First-principles data

1. CeCo2P2 in I4/mmm: PBEsol+SOC density of states within about 0.2 eV of the Fermi level 0.879 states/eV per atom, largest spin moment on one atom 0.645 μB, largest orbital moment on one atom, in size 0.078 μB
2. Zr2AlN in R3m, on the lattice of Zr2GaN: vdW-DF2 density of states within about 0.2 eV of the Fermi level 0.452 states/eV per atom, mean Fermi velocity 4.103 10⁵ m/s
3. vanadium germanide VGe2 in No. 139: LDA density of states within about 0.2 eV of the Fermi level 0.416 states/eV per atom, mean Fermi velocity 4.902 10⁵ m/s
4. strontium magnesium palladium germanide SrMgPdGe2 in No. 119, +1.5% shear, axes [100] and [001]: LDA density of states within about 0.2 eV of the Fermi level 0.344 states/eV per atom
5. nickel bismuth telluride NiBiTe in No. 31: HSE06 density of states within about 0.2 eV of the Fermi level 0.436 states/eV per atom
6. intermetallic Ta2Pd in No. 129, at 2 GPa: PBEsol density of states within about 0.2 eV of the Fermi level 0.796 states/eV per atom
7. calcium platinum silicide CaPtSi3 in No. 107: PBEsol density of states within about 0.2 eV of the Fermi level 0.275 states/eV per atom, Drude plasma energy (mean over directions) 4.726 eV, Drude plasma energy (in the basal plane) 4.974 eV, Drude plasma energy (along c) 4.184 eV, resistivity times mean free path, ρλ (mean over directions) 16.52 10⁻¹⁶ Ω m², resistivity times mean free path, ρλ (in the basal plane) 15.48 10⁻¹⁶ Ω m²
8. yttrium manganese fluoride YMnF6 in No. 225: LDA (VWN) density of states within about 0.2 eV of the Fermi level 0.501 states/eV per atom, spin polarisation near the Fermi level 100 %, largest spin moment on one atom 3.425 μB
9. intermetallic BaIn5 in No. 191: OFR2 density of states within about 0.2 eV of the Fermi level 0.503 states/eV per atom
10. intermetallic Pd7Ni in No. 225: HSE06 density of states within about 0.2 eV of the Fermi level 0.717 states/eV per atom, spin polarisation near the Fermi level -78.95 %, largest spin moment on one atom 1.355 μB
11. strontium lead copper arsenide SrPbCu2As2 in No. 164: BEEF-vdW density of states within about 0.2 eV of the Fermi level 0.177 states/eV per atom
12. yttrium indium nitride Y2InN in No. 194: vdW-DF2 density of states within about 0.2 eV of the Fermi level 0.573 states/eV per atom